According to DFT-r2SCAN, Ti5Au6Al (Immm) has a Ti-3d N(E$_{F}$) per eV per Ti atom of 0.95, an Au-5d N(E$_{F}$) per eV per Au atom of 0.10 and an Al-3p N(E$_{F}$) per eV per Al atom of 0.31.
According to DFT-r2SCAN, CoRh3 (P63/mmc) has a Co-3d N(E$_{F}$) per eV per Co atom of 0.82 and a Rh-4d N(E$_{F}$) per eV per Rh atom of 0.68.
According to DFT-r2SCAN, elemental gallium (C2/m) has a Ga-4s N(E$_{F}$) per eV per Ga atom of 0.080 and a Ga-4p N(E$_{F}$) per eV per Ga atom of 0.25.
At the DFT-r2SCAN level, Co6Al5Si (Cmmm) shows a Co-3d N(E$_{F}$) per eV per Co atom of 0.29, an Al-3p N(E$_{F}$) per eV per Al atom of 0.10 and a Si-3p N(E$_{F}$) per eV per Si atom of 0.11.
At the DFT-r2SCAN level, the La-Mg-Pd compound LaMgPd (Pmma) shows a La-5d N(E$_{F}$) per eV per La atom of 1.13, a La-4f N(E$_{F}$) per eV per La atom of 0.12 and a Pd-4d N(E$_{F}$) per eV per Pd atom of 0.10.
At the DFT-r2SCAN level, antiperovskite Ni$_{3}$PdN shows a Ni-3d N(E$_{F}$) per eV per Ni atom of 1.51, a Pd-4d N(E$_{F}$) per eV per Pd atom of 0.65 and a N-2p N(E$_{F}$) per eV per N atom of 0.43.
According to DFT-r2SCAN, the Mg-Ag-Ga compound MgAgGa$_{3}$ (P2$_{1}$/m) has an Ag-4d N(E$_{F}$) per eV per Ag atom of 0.041, a Ga-4s N(E$_{F}$) per eV per Ga atom of 0.074 and a Ga-4p N(E$_{F}$) per eV per Ga atom of 0.27.
According to DFT-r2SCAN, the yttrium rhodium phosphide Y$_{2}$Rh$_{5}$P$_{2}$ (P4/mmm) has an Y-4d N(E$_{F}$) per eV per Y atom of 0.20, a Rh-4d N(E$_{F}$) per eV per Rh atom of 0.39 and a P-3p N(E$_{F}$) per eV per P atom of 0.14.